Simulation summary

Formula; System; Theory; Remark; Result
a 5-atom Re cluster on bare θ-TaN(0001), ending in Ta; lowest heaped or upright form; DFT (PBEsol); -; "shortest Re-Re distance within the cluster 2.41 Å; shortest distance to a surface Ta atom 2.53 Å; net Bader charge on the cluster -1.79 e; net Hirshfeld spin moment on the cluster 0.0 μB; adhesion energy against the free cluster frozen in this shape (positive if bound) 17.80 eV"
a 3-atom Re cluster on bare ZrN(100); lowest heaped or upright form; r2SCAN+rVV10; the program warned about an electronic state; "shortest Re-Re distance within the cluster 2.32 Å; shortest distance to a surface N atom 2.04 Å; net Bader charge on the cluster -1.08 e; net Hirshfeld spin moment on the cluster 3.3 μB; adhesion energy against the free cluster frozen in this shape (positive if bound) 8.62 eV"
Re2 cluster adsorbed on clean RuO2(110); putative global minimum, including any reaction with the surface; DFT (PBEsol); "it reacts with the surface, and a lower structure may well be missing; the slab's magnetism may be an artefact"; "shortest Re-Re distance within the cluster 2.61 Å; shortest distance to a surface O atom 1.69 Å; net Bader charge on the cluster 2.76 e; net Hirshfeld spin moment on the cluster 0.0 μB; adhesion energy against the free cluster frozen in this shape (positive if bound) 13.45 eV"
5-atom Re nanocluster on the (101) face of α-cristobalite SiO2 carrying 2.4 Me3SiO groups/nm² and 2.4 OH groups/nm²; most stable three-dimensional or standing geometry; r2SCAN+rVV10; "may include a change of the surface itself; an atom lies within the surface"; "shortest Re-Re distance within the cluster 2.26 Å; shortest distance to a surface H atom 1.96 Å; net Bader charge on the cluster 0.24 e; net Hirshfeld spin moment on the cluster 0.9 μB; adhesion energy against the free cluster frozen in this shape (positive if bound) 2.86 eV"